| crystal | symmetry | theory | remark | result | measured |
|---|---|---|---|---|---|
| NaBH4 (sodium tetrahydroborate) | P4_2/nmc | BLYP | in the model cell's axes, which needn't be the real crystal's | elastic tensor component C11 30.3 GPa; elastic tensor component C12 4.7 GPa; elastic tensor component C13 12.7 GPa; elastic tensor component C33 33.9 GPa; elastic tensor component C44 8.1 GPa; elastic tensor component C66 2.9 GPa | - |
| NaBrO3 (sodium bromate) | P2_13 | vdW-DF3-opt2 | - | theoretical energy gap 4.38 eV | optical gap 4.85 eV (single crystal, fundamental absorption, indirect transitions, optical absorption) |
| AuCl3 (gold trichloride) | P2_1/c | PBE+D3 | - | theoretical energy gap 1.12 eV | - |
| paraelectric antimony sulfide iodide | - | HSEsol | - | rigidity modulus μ of the isotropic aggregate 10.5 GPa; tensile modulus (isotropic) 26.2 GPa; polycrystalline Poisson's ratio ν 0.244; elastic tensor component C11 26.3 GPa; elastic tensor component C12 8.7 GPa; elastic tensor component C13 6.7 GPa | - |